[r²SCAN] CaCo2ZnGe2 (space group P-3m1): V/N = 16.1 Å³ per atom
[r²SCAN] Y6InSe3S2 (space group C2/m): average net Bader charge per Y atom = 1.70 e, average net Bader charge per In atom = -1.96 e, average net Bader charge per Se atom = -1.58 e, average net Bader charge per S atom = -1.75 e
[r2SCAN+rVV10] Ba12Sb5P2 (space group C2/m): V/N = 47.6 Å³ per atom
[r2SCAN shifted to the HSE06 gap] BaZnO2 (space group Pna2_1): RI at 589 nm (along a) = 2.01, refractive index along the b axis at 589 nm = 1.94, refractive index at 589 nm for light polarized along c = 1.93
[r²SCAN] La2Pt4AuSi3 (space group P-4m2): σ_abs/V for a small spherical nanoparticle in water at λ = 400–700 nm = 19 μm²/μm³, σ_abs/V for a small spherical nanoparticle in water at λ = 700–1350 nm = 6.7 μm²/μm³
[r²SCAN] Zr2AgZn2 (space group P4/mbm): ε2^inter(3 eV) = 12, ε2^inter(5 eV) = 6.4
[r²SCAN] TiNb3C2As2 (space group P3m1): shear modulus = 135 GPa, E-modulus = 332 GPa, transverse contraction ratio = 0.23, theoretical density = 7.38 g/cm3, modulus of hydrostatic compression = 208 GPa, universal anisotropy index A^U = 0.26
[r²SCAN] TaNbRuRh (space group I-4m2): Ta-site Vzz = -0.74 ×10²¹ V/m², ηQ(Ta) = 0.00, magnitude of CQ(Ta) = 56.8 MHz, highest Ta NQR frequency = 12.2 MHz, Nb-site Vzz = 0.67 ×10²¹ V/m², ηQ(Nb) = 0.00